DFT results

CsMgAl2F9 (space group C2/c)
functional: r2SCAN meta-GGA
bulk modulus: 68 GPa

ScSbS3 (space group R3c), (11-20) surface
functional: r2SCAN meta-GGA
ionization energy: 6.62 eV

Zr3WS8 (space group P312)
functional: r²SCAN+rVV10
net magnetic moment: 0.00 μB/atom

SrIn2As2 (space group P6_3/mmc)
functional: r²SCAN+rVV10 with the gap of HSE06, with independent particles
film's extinction coefficient k at 193 nm: 2.28
film's refractive index n at 193 nm: 1.04

Cs2Se2S (space group Pmc21)
functional: r2SCAN meta-GGA
shear modulus: 7 GPa
Young's modulus: 17 GPa

Sc2S3 (space group Fddd), temperature: 300
functional: Boltzmann equation in PET-MAD, on a structure that the potential relaxed and DFT didn't
share of the lattice thermal conductivity that is tunnelling between modes at 300 K by the Boltzmann equation in a learned potential: 7.07 %
share of the heat-carrying phonons' scattering that is by four-phonon collisions at 300 K by the Boltzmann equation in a learned potential: 3.4 %
free path beyond which half of the heat is carried at 300 K by the Boltzmann equation in a learned potential: 44.6 nm
lattice thermal conductivity along a at 300 K by the Boltzmann equation in a learned potential: 5.95 W/(m K)
lattice thermal conductivity along b at 300 K by the Boltzmann equation in a learned potential: 4.91 W/(m K)
lattice thermal conductivity along c at 300 K by the Boltzmann equation in a learned potential: 5.65 W/(m K)

TeO2 (space group Fdd2)
functional: HSE06 hybrid DFT
static dielectric constant: 15.9
expt.: TeO2 (P41212): static permittivity = 23.4 (single crystal, 298 K)

CsRb2GaOS2 (space group P2_1/c), temperature: 300
functional: HSE06 hybrid DFT
lattice thermal conductivity along c at 300 K by the Boltzmann equation in HSE06: 0.38 W/(m K)